compound, space group, functional, result
In₉Rh₄Sc₁₁, Cmmm, r²SCAN, formation energy -0.75 eV atom⁻¹
ordered SrPd₂Sb₁.₅P₀.₅, P-4m2, r²SCAN, 4d-projected local density of states at the Fermi level per eV per strontium atom 0.35; 4d-projected local density of states at the Fermi level per eV per palladium atom 0.31; 5s-projected local density of states at the Fermi level per eV per antimony atom 0.040; 5p-projected local density of states at the Fermi level per eV per antimony atom 0.54; 3p-projected local density of states at the Fermi level per eV per phosphorus atom 0.43
PtCoMnTi, F-43m, r²SCAN, electronic density of states N(E_F) with SO coupling 0.42 per eV per atom; atomization energy per atom with SOC 5.03 eV atom⁻¹
Cs2PbNb6Br18, R-3, r²SCAN+rVV10, occupied Nb 4d band centre relative to the VBM -2.76 eV; occupation n_4p per Br atom 5.3; occupied Br 4p band centre relative to the VBM -3.52 eV
Sn₃Ir₂Hf₃, P-62m, r²SCAN, lightness in the CIE L*a*b* color space 78; a* -1; color parameter b* 1; colour coordinate C* (CIELAB) 1
ZrRuC, P-62m, r²SCAN, reflectance trough wavelength 740 nm; reflectance at the local minimum of the reflection spectrum 46 %
Na₂MnU₂(C₂O₄)₆·4H₂O, P-1, r²SCAN+U, V/N 11.1 Å³/atom
Al₃MgLa, I-4m2, r²SCAN, 450 nm reflectance 62 %; 550 nm reflectance 57 %; 633 nm reflectance 59 %; 650 nm reflectance 59 %
Na₈Sb₂Po, Immm, HSE06, calculated band gap 0.78 eV
NpPbKCl₆, P-31c, r²SCAN+U, occupation n_5f per Np atom 4.2; occupied Np 5f band centre relative to the VBM -0.27 eV; occupation n_3p per Cl atom 5.5; occupied Cl 3p band centre relative to the VBM -3.14 eV
NH4La(C2O4)2, P21/c, r²SCAN+rVV10, hole mass 5° off [101] 3.0 m0; effective hole mass along a direction tilted 26° from the normal to the b–c plane 9.7 m0; b-axis hole effective mass 10 m0
Pb₂RaO₂Te, P2₁/m, r²SCAN+rVV10 shifted to the HSE06 gap, long-wavelength limit of the optical refractive index n_∞ 2.62; electronic part of the relative permittivity (ε_el) 6.84; 589 nm refractive index 2.96; zero-frequency electronic birefringence Δn(0) 0.212; birefringence at 589 nm 0.418; lowest photon energy with direct absorption coefficient α_dir ≥ 1 μm⁻¹ 2.43 eV
Cu₂VO₅H, P2₁2₁2₁, HSE06, largest magnitude of the magnetisation integrated over one Cu-centred atomic sphere 0.77 μ_B
Ca2MgPt2Ge3, Cm, r²SCAN, formation energy -0.77 eV atom⁻¹
KCsGeF₆, P312, HSE06, "calculated smallest direct band-gap energy E_g,dir 8.19 eV; calculated E_gap with SO coupling 8.19 eV"
Al₃Ga₂Zn₃, Immm, r²SCAN, occupation n_3d per Zn atom 9.9; DOS-weighted average of E − E_F over occupied Zn 3d states -7.96 eV; occupation n_4s per Ga atom 1.2; DOS-weighted average of E − E_F over occupied Ga 4s states -5.88 eV; occupation n_4p per Ga atom 2.2; DOS-weighted average of E − E_F over occupied Ga 4p states -4.60 eV